First-principles data

SevenNet-0 (machine-learned potential) gives cubic copper(II) hexafluorozirconate (Fm-3m) (remark: doubtful: it includes the strain energy of another functional's geometry) a relative total energy (P-3 phase taken as zero) of -87.99 meV atom⁻¹.